Computed values

CuFe (P4/mmm, No. 123) by GGA-PBE (remark: doubtful: the cell and its end members may not have kept one structure) -> energy of mixing from Cu and Fe in the Fm-3m structure 61.98 meV/atom